Calculated properties

formula; space group; theory; result
Cs2SnO3; Cmcm; r2SCAN meta-GGA; "shear modulus 19 GPa; Young's modulus 49 GPa"
orthorhombic LiNaO4Y2; Pmma; HSE06 hybrid DFT; calculated least direct gap 5.93 eV
rhombohedral BiPbSbTe4; R-3m; r2SCAN meta-GGA; "density 7.06 g/cm³; energy above competing phases 7 meV/atom; cohesive energy 2.67 eV/atom"
rhombohedral MgNiO2; R-3m; r²SCAN+U, fully quasi-harmonic; mean linear thermal expansion at 300 K in the full quasi-harmonic approximation by r2SCAN+U 10.4 10⁻⁶/K